Simulation summary

PBEsol+D3(BJ) gives Ga4TeS3 (P3m1) a lowest optical phonon frequency at Γ (imaginary shown as negative) of 26.52 cm-1.

DFT-r2SCAN gives Au5Ag (Cmmm) (-0.5% [010] uniaxial strain) a lowest optical phonon frequency at Γ (imaginary shown as negative) of 61.71 cm-1.